DFT results

At the HSE06 level, the vacancy–hydrogen complex (V$_{\mathrm{O}}$–H$_{\mathrm{i}}$) in HfSiO$_4$ (space group I4$_1$/amd) (charge -2, spin 1/2, about C1 symmetry, nucleus: H with 2 Hf at 1.86 to 2.02 Å, 1 Si at 2.01 Å and 1 O at 2.11 Å, part of the defect, 1.86 Å from the atom with the most spin) shows a principal ¹H hyperfine value (smallest in size) of -1.82 MHz, a principal ¹H hyperfine value (middle in size) of -8.66 MHz and a principal ¹H hyperfine value (largest in size) of -23.2 MHz.
According to HSE06, a vacancy of Si next to interstitial H in 3C-SiC (space group F-43m) (3C polytype, charge -1, spin 1, about C3v symmetry, nucleus: H with 1 C at 1.10 Å, part of the defect, 2.5 Å from the atom with the most spin) has a principal ¹H hyperfine value (smallest in size) of -0.13 MHz, a principal ¹H hyperfine value (middle in size) of -0.13 MHz and a principal ¹H hyperfine value (largest in size) of 1.26 MHz.